DFT results

| formula | symmetry | case | theory | remark | computed band-gap energy [eV] | experiment |
|---|---|---|---|---|---|---|
| MnFe2Pd | Pmmm, No. 47 | cell parameters taken from MnFe2Ni | PBE | doubtful | 0.00 | - |
| ferroelectric LiNbO3 | R3c | - | LAK | - | 4.06 | band gap = 4.0 eV (approximate) |